transition-state theory on ωB97M-V//r2SCAN+rVV10 gives the reaction O-AlMeCl* + H2O + H2O → O-AlCl(OH)* + CH4 + H2O (co-reactant's ligand exchange; following O-H* + AlMe2Cl → O-AlMeCl* + CH4; the grafted Al is bonded to one O and one OH of the surface) on α-cristobalite SiO2(101) with 4.9 single silanols per nm² (1.63 nm² cell) (remark: r2SCAN+rVV10 missed its lab check on barriers) a log10 k_ads→TS (k in s⁻¹) at 100 °C of -2.7, a log10 k_ads→TS (k in s⁻¹) at 200 °C of 0.4, a log10 k_ads→TS (k in s⁻¹) at 300 °C of 2.4 and a log10 k_ads→TS (k in s⁻¹) at 400 °C of 3.8.

transition-state theory on RPBE//r2SCAN+rVV10 gives the reaction F* + H* → HF(g) (recombinative desorption) at two bonded surface atoms (Si-F and Si-H) on otherwise H-terminated Si(110) (1.25 nm² supercell) (remark: r2SCAN+rVV10 missed its lab check on barriers; the products lie above the transition state) a log10 of the rate constant in s⁻¹ at 400 °C of -8.1, a log10 of the rate constant in s⁻¹ at 600 °C of -3.2, a log10 of the rate constant in s⁻¹ at 800 °C of -0.1 and a log10 of the rate constant in s⁻¹ at 1000 °C of 2.0.

transition-state theory on rev-vdW-DF2//r2SCAN+rVV10 predicts that the reaction BH2* + H* → BH* + H2(g) (elimination from an adsorbed fragment; the group's H leaves with the other site's H) at neighbouring atoms of two dimers in one row (Ge-BH2 and Ge-H) on otherwise H-passivated Si(001)-2×1 surface (2.36 nm² supercell) (remark: not checked against measurements; a lower path may exist; other bonds change too; the surface rearranged as it relaxed) has a log10 of the rate constant in s⁻¹ at 400 °C of -4.5, a log10 of the rate constant in s⁻¹ at 600 °C of -0.2, a log10 of the rate constant in s⁻¹ at 800 °C of 2.6 and a log10 of the rate constant in s⁻¹ at 1000 °C of 4.5.